With GFN1-xTB (tight binding), we obtain for CuAg3Br4 (space group Pm-3m) (remark: doubtful: the cell and its end members may not have kept one structure) an E_mix (ref. AgBr and CuBr, both Fm-3m) of 30.09 meV atom⁻¹.